According to PBEsol, a P dopant on an O site (site 6 of 7) in PbZr3O7 (P21/m) (1/28 substitution) has a substitution energy of 7.79 eV.

According to PBEsol, a Ca dopant on a Ba site in Ba6IrPt2 (R-3) (1/24 substitution) has a substitution energy of 0.04 eV.

According to LDA, Br substituting for Se (site 2 of 2) in V2CrS4Se2 (P3m1) (1 in 8) (remark: doubtful: it includes the strain energy of another functional's geometry) has a substitution energy of 1.21 eV.

According to PBEsol, a Hg dopant on an Au site (next to 7 Au and 3 In) in Au7In3 (P-3c1) (1/42 substitution) has a substitution energy of 0.30 eV.

At the r2SCAN+rVV10 level, an Au dopant on an Al site in titanium aluminum carbide 312 MAX phase (1/8 substitution) shows a substitution energy of 0.27 eV.

At the BEEF-vdW level, an I dopant on a S site (next to 4 Cd) in CdHgSSe (P3m1) (1/9 substitution) (remark: doubtful: it includes the strain energy of another functional's geometry) shows a substitution energy of 0.36 eV.

At the HSE06 level, Bi substituting for Ta in TaSi4C5 (P3m1) (1 in 4) shows a substitution energy of 4.63 eV.

According to HSE06, C substituting for P (next to 6 Ti) in HfTi3As2P2 (P3m1) (1 in 8) has a substitution energy of 1.38 eV.

According to optB88-vdW, S substituting for O in YAuOSe (Cmme) (1 in 8) (remark: doubtful: it includes the strain energy of another functional's geometry) has a substitution energy of 4.47 eV.

According to r2SCAN+rVV10, Se substituting for O (site 3 of 4) in Fe2Bi5O12 (P-1) (1 in 24) (remark: not the ground state; doubtful: it includes the strain energy of another functional's geometry) has a substitution energy of 2.22 eV.

At the PET-OMat-S (machine-learned potential) level, a Bi dopant on a Te site in Cs2PdSeTe (Cm) (1/7 substitution) shows a substitution energy of 1.52 eV.

According to r2SCAN, a Cd dopant on a Ta site in orthorhombic lanthanum tantalate (1/4 substitution) has a substitution energy of 12.23 eV.